Calculated properties

PBEsol gives the (110) surface of YbVO4 (I41/amd) (9.9 Å film) (remark: doubtful; 4f levels left out) a conduction band minimum below the vacuum level of 5.05 eV.

PBEsol gives a neutral nitrogen interstitial defect in PdCu$_4$Sb (#216) (24-site supercell, all Δμ = 0 relative to the elemental phases) a formation energy of 1.78 eV.

HSEsol gives the (100) surface of MgZn4Se5 (I-4) (18.0 Å film) an IP of 6.36 eV.

PET-OMat-S (machine-learned potential) predicts that a neutral missing cobalt atom in V$_6$MnCo (#123) (32-site supercell, all Δμ = 0 relative to the elemental phases) has a formation energy of 3.28 eV.

PBEsol predicts that a neutral missing zirconium atom in ZrNbRu$_2$ (#225) (cell size N$_{atoms}$ = 32) has a density of electronic states g(E) within roughly 0.4 eV on either side of the Fermi level of 0.712 states/eV per atom.

PBEsol predicts that the (100) surface of MnPd4Cu4 (I4/mmm) (7.9 Å film) has a density of electronic states g(E) within roughly 0.2 eV on either side of the Fermi level of 0.546 states/eV per atom, a spin polarization P close to the Fermi level of -3.89 % and a maximum local spin moment of 3.677 μB.

HSE06 gives the (110) surface of Au8Ga2Sb (C2/m) (11.2 Å film) a calculated band gap of 0.00 eV.

HSE06 predicts that the (100) surface of BaMgGa3 (I-4m2) (11.3 Å film) has a density of electronic states g(E) within roughly 0.2 eV on either side of the Fermi level of 0.352 states/eV per atom.

r2SCAN predicts that the (0001) surface of Pd2TeSe6 (P-31m) (9.7 Å film) has a WF of 5.13 eV.

AM05+U gives B substituting for C in HgCoC4N4S4 (I-4) (12.5% B) a M$_{tot}$ per cell of 7 μB and a maximum local spin moment of 2.898 μB.

LDA predicts that Rh$_7$Co (#225) (remark: not the ground state) has a density of electronic states g(E) within roughly 0.4 eV on either side of the Fermi level of 1.473 states/eV per atom, a spin polarization P close to the Fermi level of 1.92 % and a maximum local spin moment of 1.544 μB.

PBEsol+SOC gives the (10-10) surface of Zr2Fe3Si (P63/mmc) (4.3 Å film) a WF of 3.68 eV.